First-principles data

At the hybrid DFT (HSE06) level, MnVF4 (#14) shows a magnitude of the largest Mn magnetic moment within atomic spheres of 4.26 μ_B and a magnitude of the largest V magnetic moment within atomic spheres of 2.29 μ_B.
According to hybrid DFT (HSE06), Fr2PaF6 (#164) has a magnitude of the largest Pa magnetic moment within atomic spheres of 0.78 μ_B.
According to hybrid DFT (HSE06), RbCaVBr6 (#149) has a magnitude of the largest V magnetic moment within atomic spheres of 1.85 μ_B.
According to hybrid DFT (HSE06), SrGe2F11 (#46) has a magnitude of the largest F magnetic moment within atomic spheres of 0.47 μ_B.
At the hybrid DFT (HSE06) level, RbFe(HPO3)2 (#186) shows a magnitude of the largest Fe magnetic moment within atomic spheres of 4.13 μ_B.
At the hybrid DFT (HSE06) level, Rb2HgF5 (#15) shows a magnitude of the largest Hg magnetic moment within atomic spheres of 0.36 μ_B and a magnitude of the largest F magnetic moment within atomic spheres of 0.17 μ_B.
According to hybrid DFT (HSE06), BaFe(AsO4)2 (#12) has a magnitude of the largest Fe magnetic moment within atomic spheres of 3.35 μ_B.
At the hybrid DFT (HSE06) level, BiMnO(PO4) (#14) shows a magnitude of the largest Mn magnetic moment within atomic spheres of 4.22 μ_B.
According to hybrid DFT (HSE06), MgNiRuP2 (#119) has a magnitude of the largest Ni magnetic moment within atomic spheres of 0.53 μ_B and a magnitude of the largest Ru magnetic moment within atomic spheres of 0.23 μ_B.
At the hybrid DFT (HSE06) level, Li2VF4 (#74) shows a magnitude of the largest V magnetic moment within atomic spheres of 2.23 μ_B.
According to hybrid DFT (HSE06), C3H9Cl3MnN2O2 (Pca21) has a magnitude of the largest Mn magnetic moment within atomic spheres of 4.28 μ_B.
According to hybrid DFT (HSE06), TlCoVCl6 (#5) has a magnitude of the largest Co magnetic moment within atomic spheres of 2.67 μ_B and a magnitude of the largest V magnetic moment within atomic spheres of 1.75 μ_B.